Simulation summary

Q: What does rev-vdW-DF2 give for the band of the bend of CH bonded to two C and Ir (mixed with the Si-O stretch of OH bonded to Si; the 3rd highest in wavenumber of 5 such; one mode per cell) at the reacting site after the step O-H* + Ir(MeCp)(chd) → O-Ir(chd)* + MeCpH (chd = 1,3-cyclohexadiene) on (101) surface of α-cristobalite SiO₂ with 4.9 Q³ silanols/nm² (A_cell = 1.6 nm²) (remark: such values missed their lab check in r2SCAN+rVV10; the product may have lower forms)?
A: The harmonic vibrational frequency is 952 cm^-1.